Calculated properties

According to DFT (PBEsol), BaSrGeS4 (P21/m, monoclinic) (under uniaxial strain of -2.4% in the [100] direction) has a volume of 25.5 Å³/atom.
According to MS0, CrNi6Pb (P4/mmm) has a magnetic moment of 0.67 μB/atom.